Calculated properties

We ran DFT-r2SCAN on an O atom (neighbours Ga at 1.83 Å (which has 4 O), Zn at 1.91 Å (3 O), In at 2.03 Å (3 O); 2.98 Å from the defect) at an O vacancy holding one H (charge 0; as H on metal; the missing O was bonded to 3 In and 1 Zn; nearest metals In at 2.1 Å, Zn at 2.3 Å, In at 2.5 Å, In at 2.8 Å and Ga at 3.0 Å) in InGaZnO4 in the amorphous state (remark: a learned potential made the glass; this form is never the stable one in HSE06) and found that its s-like net spin within the atom's PAW radius is 0.004 electrons and its p spin population ρ_p inside the atom's PAW sphere is 0.061 electrons.